| Compound | System | Functional | Mean net atomic charge (Bader) of added Cl with 2 In neighbors [e] | ⟨d(Cl–In)⟩ for added Cl bonded to 2 In [Å] |
|---|---|---|---|---|
| (111)-oriented bixbyite-phase In2O3 with HCl adsorbed on its previously bare surface at an areal density of 1.7 nm⁻² | 1.78 nm² cell | r²SCAN+rVV10 | -0.68 | 2.712 |